DFT results

PBEsol+DMFT predicts that Ni substituting for Al in TaCo2Al in Fm-3m (1 in 8) has a largest paramagnetic-state d-shell local moment at long times of 0.499 μ_B and a largest equal-time local magnetic moment of any d shell of 1.458 μ_B.
PBEsol+DMFT gives CrMn$_2$Ni in P4/mmm, No. 123 a largest paramagnetic-state d-shell local moment at long times of 1.855 μ_B and a largest equal-time local magnetic moment of any d shell of 2.657 μ_B.
PBEsol+DMFT gives Ru$_3$Rh$_4$Co$_7$ in P3m1, No. 156 a largest paramagnetic-state d-shell local moment at long times of 0.979 μ_B and a largest equal-time local magnetic moment of any d shell of 1.713 μ_B.
PBEsol+DMFT gives Co substituting for Fe (site 2 of 3) in Hf6Fe5Ni in C2/m (1 in 10) a largest paramagnetic-state d-shell local moment at long times of 0.495 μ_B and a largest equal-time local magnetic moment of any d shell of 1.698 μ_B.